Computed values

| Compound | System | Theory | Remark | Net spin on all the Mg atoms [electrons] | Net spin on all the N atoms [electrons] | Net spin on all the O atoms [electrons] |
|---|---|---|---|---|---|---|
| MgO | N_O, q = +2, S = 1/2, approximately C_2v symmetry | DD-PBE0 on HSE06 geometries | this charge is never the stable one | 0.04 | 0.75 | 0.21 |